Computed values

At the r2SCAN level, EuAu4Cd2 (space group I4/mmm) shows a G of 26 GPa and a Young's modulus of 72 GPa.
According to r2SCAN+rVV10, NaBaAu3Sb2 (space group No. 166) has a G of 14 GPa and a Young's modulus of 37 GPa.